Calculated properties

Within DFT-r2SCAN, the (10-2) surface of Ba5GeBr5 (C2/m) is found to have a surface formation energy of 0.29 J m-2.